Computed values

We ran PBEsol+D3(BJ) on the neutral V_{Se} defect (site 2 of 2) in Cu₂HgSe₃SnTe (Cm) (32-atom supercell) and found that its density of states N(E) averaged over approximately EF ± 0.4 eV is 0.175 states/eV per atom.
When Al₅GaSb₆ (Pmm2) is calculated with r2SCAN, the lattice parameter a is 4.367 Å, the length of lattice vector b is 13.10 Å and the lattice parameter c is 6.161 Å.
We ran PBEsol on the Ga_{Ti} defect in NiAs-type titanium monoselenide (substituted fraction x = 1/18) and found that its substitution energy E_sub is 3.02 eV.
We ran r2SCAN on a (001) slab of CrTa₂ (I4/mmm) (film 9.7 angstroms in thickness) and found that its average nearest-neighbor distance is 2.625 Å, its film thickness (nucleus to nucleus) is 7.705 Å and its minimum nearest-neighbour distance is 2.594 Å.
When the neutral V_{Pt} defect (next to 3 Se and 3 Te) in PtSeTe (C2/m) (36-atom supercell) is calculated with r²SCAN-L, the density of states N(E) averaged over approximately EF ± 0.4 eV is 0.330 states/eV per atom.
We ran TPSS on Al₄GaInN₂P₄ (Cm) and found that its electron effective mass m* is 0.17 m_0.
When Cd₂Mg₂STe₃ (Cm) is calculated with PBEsol, the mean atomic volume is 30.9 Å³ per atom.
We ran PBEsol on a (112̄0) slab of CsS₂Sm (R3̄m) (film 4.2 angstroms in thickness) and found that its net spin moment is 1.25 μB per atom.
We ran PET-MAD-S 1.6 (machine-learned potential) on AuIr₂LuMg₃Y₂ (Amm2) and found that its mean atomic volume is 20.6 Å³ per atom.
When the (10-10) surface of Pt5Ni (P-62m) (4.1 Å film) is calculated with PBEsol, the average nearest-neighbor distance is 2.563 Å, the film thickness (nucleus to nucleus) is 2.565 Å and the minimum nearest-neighbour distance is 2.517 Å.
We ran r2SCAN on C₂GaHf₄Te (Amm2) and found that its mean atomic volume is 16.8 Å³ per atom.
When Al₂GaInMg₂O₈ (Cm) is calculated with PBEsol, the heat of formation is -2.54 eV atom⁻¹.
When AgCu₅ (Amm2) is calculated with r2SCAN, the lattice parameter a is 4.240 Å, the length of lattice vector b is 2.618 Å, the lattice parameter c is 13.52 Å, the density ρ is 9.418 g/cm³, the average nearest-neighbor distance is 2.521 Å and the minimum nearest-neighbour distance is 2.469 Å.
We ran HLE17 on the C_{N} defect (next to 3 Nb and 3 Ta) in N₃NbTaV (P3m1) (16.7% C doping) and found that its reflectivity R(λ = 589 nm) is 45.28 %, its index of refraction n for 589 nm light is 3.921, its extinction coefficient at 589 nm is 2.109, its index of refraction n for 193 nm light is 2.106 and its extinction coefficient at 193 nm is 2.595.
We ran PBEsol on Co₃Cu (R3̄m) and found that its density of states N(E) averaged over approximately EF ± 0.2 eV is 0.989 states/eV per atom, its average Fermi velocity is 3.042 10⁵ m/s, its spin polarization near EF is -66.45 %, its Hill-averaged shear modulus GH is 96.30 GPa, its aggregate Young's modulus Y (VRH) is 251.8 GPa and its elastic stiffness coefficient c11 is 388.0 GPa.
We ran LDA on the neutral V_{Lu} defect in BiLuO₄ (C2/c) (24-atom supercell) and found that its total spin moment per cell is 3 Bohr magnetons and its maximum site-projected spin moment is 0.577 Bohr magnetons.